Calculated properties

Within LDA, a Hf dopant on a Bi site (Hf_{Bi}) in LiBiF₆ (lithium hexafluorobismuthate) (R-3) (substitution level 1/4) is found to have a total spin moment per cell of 1 Bohr magnetons and a maximum spin magnetic moment on a single atom of 0.106 Bohr magnetons.
Within rSCAN, a neutral Ti vacancy in Hf2TiCN2 (P-3m1) (24-atom cell) is found to have a DOS within ~0.4 eV of EF of 0.191 states/eV per atom.
InAlS3 (R3c) was studied in GGA-PBEsol, where its conduction-band effective mass equals 0.14 m_e.
A Br dopant on a S site (Br_{S}) (site 3 of 5) in ordered CdS₀.₆₂₅Se₀.₃₇₅ (P3m1) (substitution level 1/15) was studied in PBE+D3, where its theoretical largest energy gap near the Fermi level equals 0.585 eV and its theoretical energy of the lowest unoccupied state relative to the highest occupied state equals 0.000 eV.
A neutral Mo-on-W antisite in WMoSe4 (P-6m2) (under +0.75% of biaxial strain in the (0001) plane, 24-atom cell, from the pure elements) was studied in optB88-vdW (remark: doubtful: it includes the strain energy of another functional's geometry), where its E_f equals -0.38 eV.
A (100)-oriented surface of ordered AlP₀.₆As₀.₄ (Imm2) (4.0 Å thick) was studied in GGA-PBE, where its ionization energy equals 5.86 eV.
A (110)-oriented surface of RuO₂ (ruthenium(IV) oxide) (I4₁/amd) (6.7 Å thick) was studied in PW91, where its work function Φ equals 4.78 eV. Experimentally, RuO2 (P42/mnm) has a work function of 4.95 eV (uniformly oxidised above 600 C).
Co₂WHfSi₂ (Pmc2₁) was studied in PET-OMat-S (machine-learned potential), where its wavenumber of the lowest-lying optical phonon at the Brillouin zone centre (negative if imaginary) equals 103.2 cm^-1.